Computed values

| formula | space group | system | functional | result | experiment |
|---|---|---|---|---|---|
| NaBeSb | P63/mmc, No. 194 | temperature: 300, grain: 50 | Boltzmann equation in r2SCAN | mean lattice thermal conductivity at 300 K by the Boltzmann equation in r2SCAN 6.73 W/(m K); lattice thermal conductivity in r2SCAN at 300 K in grains of 50 nm 3.9 W/(m K) | - |
| monoclinic MgWO4 | - | - | r2SCAN+rVV10 | density 6.96 g/cm³; energy above competing phases -110 meV/atom; cohesive energy 6.30 eV/atom | density = 6.89 g/cm³ |